{"formula": "silver gallium disulfide (010)", "sg": "Pna2_1", "case": "7.9 Å thick film", "xc": "GGA-PBEsol", "ionization energy [eV]": 5.92}
{"formula": "LaTaN2O", "sg": "Pbcm", "case": "(010) surface, 5.6 Å film", "xc": "r²SCAN", "ionization energy [eV]": 4.59}